Calculated properties

* LiAgTa2O6 (space group R32): MACE-MPA-0 (machine-learned potential) (remark: doubtful: the cell and its end members may not have kept one structure) energy of mixing ΔE_mix (reference states: AgTaO₃ and LiTaO₃, both in space group R3̄c) 15.04 meV atom⁻¹